Computed values

PBEsol run on ordered ZnAs1.25P0.75 [P1, No. 1] finished: mean electron effective mass = 0.53 m_e